| Compound | Symmetry | Case | Functional | Remark | Result |
|---|---|---|---|---|---|
| SrRuIrO6 | P312 | - | MACE-MPA-0 (machine-learned potential) | - | mean atomic volume 15 Å³/atom |
| ScAgGa(11-20) slab | P6_3/mmc, No. 194 | 4.4 Å film | HSE | - | mean density of states in a window of roughly ±0.2 eV centred on E_F 0.495 states/eV per atom |
| FeCo2Pt3Ni2(110) slab | P4mm, No. 99 | 5.7 Å film | r²SCAN | - | work function 5.0 eV |
| CaIn2SnO6 | R3, No. 146 | neutral H_{i}, 30-atom cell, from the pure elements | TPSS | doubtful: it includes the strain energy of another functional's geometry | formation energy 1.2 eV |